1. gas-phase dissociation TiF4(NHMe2)⁻ → TiF3(NHMe2) + F⁻: ωB97M-V//ωB97X-D3(BJ) (remark: not checked against measurements) dissociation energy D_0 3.21 eV